Simulation summary

hybrid DFT (HSE06) predicts that a defect pair of a bismuth substitutional and a gold substitutional in Si (charge +1, spin 3/2, about C3v symmetry, nucleus: Si with 4 Si at 2.35 to 2.36 Å, 5.69 Å from the atom with the most spin, mean of 3 alike) (remark: the ground state is unsure; the isotropic part lacks core polarization) has an A_iso(²⁹Si) of -6.96 MHz and an axial spin-dipolar term b of the ²⁹Si A-tensor (A∥ = a_iso + 2b) of -1.86 MHz. DFT (r2SCAN) predicts that H_i defect in amorphous In-W oxide, cation ratio In:W = 14:1 (156-atom supercell, sample 6, E_F at the CBM, referenced to ½H₂) (remark: a learned potential made the glass; the activation energy is too high, to judge by measurements on In-Ga-Zn oxides) has an E_form,min + E_mig (long-range), charge +1 of -0.21 eV. r2SCAN+rVV10 predicts that a scandium-for-indium substitution in ordered In₀.₇₅Al₀.₂₅As (space group P-43m, #215) (alloy with an ordered atomic arrangement) has a minimum Sc–As interatomic distance in charge state 0 of 2.62 Å and a Sc dopant offset from the lattice site at q = 0 of 0.01 Å. r2SCAN with HSE06 band edges predicts that an erbium-for-hafnium substitution in HfO₂ (space group P4₂/nmc, #137) (remark: the host's gap may be too narrow; the carriers probably lie mostly on the host's atoms; set by a bond between the host's own atoms, which hardly bind the guest; this method missed its lab check; 4f levels left out) has a (1+/1−) CTL above the VBM of 1.35 eV and a (1+/1−) CTL below the CBM of 5.02 eV. optB86b-vdW gives an antiparallel bilayer of GaSe-type AlSe on ZrS2 in AbC CbbC stacking (sites labeled bottom to top, uppercase for anions and lowercase for cations, strained to the same lattice parameter) (remark: not checked against measurements) an electrostatic potential difference (vacuum above minus vacuum below) of 202.9 mV. r2SCAN+rVV10 gives polar orthorhombic (Pca21) Hf0.25Zr0.75O2 with Ca on 3.12% of the cation sites and compensating vacancies on 1.56% of the O sites (stress-free, one quasi-random Zr24Hf7CaO63 cell, uniform polarization reversal with the polar and spacer layers swapping roles) (remark: not checked against measurements) a polarization reversal barrier of 46.3 meV per formula unit, an E_reversed − E_initial (dopants fixed in place) of 16.7 meV per formula unit and a half of the polarisation reversal 2P_s along the c-axis of 49.3 μC/cm2. DFT (r2SCAN) gives a Ga vacancy near the interface of pseudomorphic Al0.5Ga0.5N on GaN(0001) (3.5 Å into the Al0.5Ga0.5N from interface 2, the N face, (000-1), of GaN against Al0.5Ga0.5N, at a site bonded to 4 N) (remark: one site in one model; shallow levels aren't counted) an equilibrium charge state with E_F = E_VBM of GaN of 0.00 e and a stable charge state for the Fermi level at the GaN conduction band minimum of -3 e. HISS gives a defect pair of a missing gallium atom and a silicon-for-gallium substitution in GaN (total magnetic moment 1 μB for q = -1 and 0 μB for q = -2) (remark: from an extrapolated curve; such barriers missed their lab check, and real ones can be far lower) a classical hole capture barrier at charge -2 from the configuration coordinate diagram of 1.05 eV. hybrid DFT (HSE06) predicts that a vacancy of Si next to interstitial H in 4H-SiC (space group P63mc) (on the hexagonal site of Si, net spin 2 μB at charge -1 and 1 μB at charge -2, in a metastable form at charge -2) (remark: the spin is unsure; such values missed their lab check) has a spectral width of the emission at T = 0 K (h⁺ capture, initial q = -2) of 0.37 eV. HSE06 on r2SCAN geometries predicts that a Ga atom (bonded to 4 O; 3.77 Å from the defect) at an O vacancy with one H 2.6 Å away (charge -1; as H on metal; the missing O was bonded to 1 In and 2 Ga; the metals nearest to the vacant site are Ga at 1.4 Å, In at 1.9 Å, Ga at 2.1 Å, Zn at 3.1 Å and Ga at 3.4 Å) in non-crystalline In–Ga–Zn oxide with [In]:[Ga]:[Zn] = 1:4:1 (remark: such values missed their lab check; a learned potential made the glass; metals trap two of the electrons, and in HSE06 such forms are almost never as stable as charge +1; the sign means little, as η is near 1) has a C_Q(⁷¹Ga) of -19.8 MHz. r2SCAN on HSE06 geometries gives a manganese interstitial in Ge (at the measured lattice, charge +1, spin 2, about C3v symmetry, nucleus: Ge with 4 Ge at 2.45 to 2.51 Å and 1 Mn at 2.86 Å, 2.86 Å from the atom with the most spin, mean of 3 alike) (remark: the isotropic part lacks core polarization) an isotropic ⁷³Ge hyperfine constant of -3.17 MHz and a uniaxial part (A∥ − A_iso)/2 of the Ge-73 hyperfine tensor of -0.69 MHz. DFT-PBEsol predicts that a boron-for-oxygen substitution in wurtzite BeO (charge state -3) has an on-site IFC of B (softest axis) of 25.5 eV/Å², an intermediate principal value of the onsite force-constant tensor Φ_ii of the boron atom of 33.1 eV/Å² and an on-site IFC of B (stiffest axis) of 33.2 eV/Å².